r2SCAN gives orthorhombic Li$_4$CeO$_4$ [Cmcm, no. 63] a mean Bader charge (Li) of 0.88 e, a mean Bader charge (Ce) of 2.25 e and a mean Bader charge (O) of -1.44 e.
r2SCAN gives YMoC2 [Pnma] a mean Bader charge (Y) of 1.82 e, a mean Bader charge (Mo) of 1.41 e and a mean Bader charge (C) of -1.62 e.
r2SCAN+rVV10 gives orthorhombic CsYCoS$_3$ [Cmcm, no. 63] a mean Bader charge (Cs) of 0.82 e, a mean Bader charge (Y) of 2.01 e, a mean Bader charge (Co) of 0.83 e and a mean Bader charge (S) of -1.22 e.
r2SCAN predicts that orthorhombic CoPt$_4$Cu$_2$ [Cmmm, no. 65] has a mean Bader charge (Co) of 0.68 e, a mean Bader charge (Pt) of -0.33 e and a mean Bader charge (Cu) of 0.32 e.
r2SCAN+rVV10 gives monoclinic BiSnSe [Cm, no. 8] a mean Bader charge (Bi) of 0.11 e, a mean Bader charge (Sn) of 0.73 e and a mean Bader charge (Se) of -0.84 e.
r2SCAN predicts that LaRu2Sn2B [P4/mmm] has a mean Bader charge (La) of 1.41 e, a mean Bader charge (Ru) of -0.46 e, a mean Bader charge (Sn) of -0.09 e and a mean Bader charge (B) of -0.32 e.
r2SCAN gives orthorhombic ScMg$_2$In [Amm2, no. 38] a mean Bader charge (Sc) of 1.21 e, a mean Bader charge (Mg) of 0.66 e and a mean Bader charge (In) of -2.52 e.
r2SCAN+rVV10 predicts that K2PbSnSb2 [P3m1] has a mean Bader charge (K) of 0.74 e, a mean Bader charge (Pb) of 0.14 e, a mean Bader charge (Sn) of 0.02 e and a mean Bader charge (Sb) of -0.82 e.
r2SCAN predicts that triclinic Rb$_2$K$_4$AuO [P1, no. 1] has a mean Bader charge (Rb) of 0.56 e, a mean Bader charge (K) of 0.42 e, a mean Bader charge (Au) of -1.26 e and a mean Bader charge (O) of -1.53 e.
r2SCAN gives trigonal Li$_6$HfZr$_2$N$_6$ [P-31m, no. 162] a mean Bader charge (Li) of 0.85 e, a mean Bader charge (Hf) of 2.35 e, a mean Bader charge (Zr) of 2.31 e and a mean Bader charge (N) of -2.01 e.
r2SCAN predicts that monoclinic NaEuAs$_2$O$_7$ [C2, no. 5] has a mean Bader charge (Na) of 0.91 e, a mean Bader charge (Eu) of 2.21 e, a mean Bader charge (As) of 2.86 e and a mean Bader charge (O) of -1.26 e.
r2SCAN+U gives cubic Fr$_2$RbCrF$_6$ [Fm-3m, no. 225] a mean Bader charge (Fr) of 0.94 e, a mean Bader charge (Rb) of 0.90 e, a mean Bader charge (Cr) of 2.05 e and a mean Bader charge (F) of -0.80 e.
r2SCAN predicts that cubic LiSrLaTeO$_6$ [F-43m, no. 216] has a mean Bader charge (Li) of 0.91 e, a mean Bader charge (Sr) of 1.64 e, a mean Bader charge (La) of 2.21 e, a mean Bader charge (Te) of 3.43 e and a mean Bader charge (O) of -1.37 e.
r2SCAN+U+rVV10 gives monoclinic RbPbCoCl$_5$ [C2/c, no. 15] a mean Bader charge (Rb) of 0.88 e, a mean Bader charge (Pb) of 1.35 e, a mean Bader charge (Co) of 1.24 e and a mean Bader charge (Cl) of -0.69 e.
r2SCAN gives tetragonal FeRhAl$_2$ [I4/mmm, no. 139] a mean Bader charge (Fe) of -0.82 e, a mean Bader charge (Rh) of -2.93 e and a mean Bader charge (Al) of 1.87 e.
r2SCAN predicts that tetragonal Sc$_4$MgPt$_5$ [P4/mmm, no. 123] has a mean Bader charge (Sc) of 1.69 e, a mean Bader charge (Mg) of 1.62 e and a mean Bader charge (Pt) of -1.67 e.
r2SCAN+rVV10 gives monoclinic Tl$_2$SbBr$_5$ [C2, no. 5] a mean Bader charge (Tl) of 0.71 e, a mean Bader charge (Sb) of 1.41 e and a mean Bader charge (Br) of -0.57 e.
r2SCAN predicts that Sc6InSn [P4/mmm] has a mean Bader charge (Sc) of 0.81 e, a mean Bader charge (In) of -2.45 e and a mean Bader charge (Sn) of -2.42 e.
r2SCAN predicts that cubic YTaRu$_2$ [Fm-3m, no. 225] has a mean Bader charge (Y) of 1.56 e, a mean Bader charge (Ta) of 1.04 e and a mean Bader charge (Ru) of -1.30 e.
r2SCAN gives tetragonal Pd$_5$AgZn$_4$ [P4/mmm, no. 123] a mean Bader charge (Pd) of -0.40 e, a mean Bader charge (Ag) of 0.09 e and a mean Bader charge (Zn) of 0.48 e.
r2SCAN gives Ca4CuAg [C2/c] a mean Bader charge (Ca) of 1.16 e, a mean Bader charge (Cu) of -2.14 e and a mean Bader charge (Ag) of -2.51 e.
r2SCAN+rVV10 predicts that triclinic C$_{16}$H$_{14}$N$_4$O$_2$S [P-1, no. 2] has a mean Bader charge (C) of 0.10 e, a mean Bader charge (H) of 0.07 e, a mean Bader charge (O) of -1.37 e, a mean Bader charge (N) of -0.75 e and a mean Bader charge (S) of 3.16 e.
r2SCAN predicts that La2MgIr3Sn4 [P-4m2] has a mean Bader charge (La) of 1.60 e, a mean Bader charge (Mg) of 1.54 e, a mean Bader charge (Ir) of -1.56 e and a mean Bader charge (Sn) of -0.01 e.
r2SCAN gives tetragonal CaY$_2$In$_3$ [P4/mmm, no. 123] a mean Bader charge (Ca) of 1.30 e, a mean Bader charge (Y) of 1.43 e and a mean Bader charge (In) of -1.38 e.
r2SCAN+rVV10 gives triclinic C$_{20}$H$_{15}$N$_3$O [P-1, no. 2] a mean Bader charge (C) of 0.14 e, a mean Bader charge (H) of 0.09 e, a mean Bader charge (O) of -1.24 e and a mean Bader charge (N) of -1.00 e.
r2SCAN+rVV10 gives Sr2MnHfSe5 [Cmc21] a mean Bader charge (Sr) of 1.52 e, a mean Bader charge (Mn) of 1.07 e, a mean Bader charge (Hf) of 2.11 e and a mean Bader charge (Se) of -1.25 e.
r2SCAN+rVV10 gives YGaCl4 [C2/c] a mean Bader charge (Y) of 2.19 e, a mean Bader charge (Ga) of 0.77 e and a mean Bader charge (Cl) of -0.74 e.
r2SCAN+rVV10 predicts that K2CePa2Se6 [C2/m] has a mean Bader charge (K) of 0.81 e, a mean Bader charge (Ce) of 1.78 e, a mean Bader charge (Pa) of 2.02 e and a mean Bader charge (Se) of -1.24 e.
r2SCAN+U gives orthorhombic CsLaCuF$_6$ [Imma, no. 74] a mean Bader charge (Cs) of 0.93 e, a mean Bader charge (La) of 2.38 e, a mean Bader charge (Cu) of 1.42 e and a mean Bader charge (F) of -0.79 e.
r2SCAN gives hexagonal Co$_{13}$Pt$_3$ [P-6m2, no. 187] a mean Bader charge (Co) of 0.21 e and a mean Bader charge (Pt) of -0.93 e.
r2SCAN predicts that tetragonal TiTcGa [I4mm, no. 107] has a mean Bader charge (Ti) of 1.31 e, a mean Bader charge (Tc) of -1.02 e and a mean Bader charge (Ga) of -0.28 e.
r2SCAN gives GeV4Se4S4 [F-43m] a mean Bader charge (Ge) of 1.00 e, a mean Bader charge (V) of 1.43 e, a mean Bader charge (Se) of -0.74 e and a mean Bader charge (S) of -0.94 e.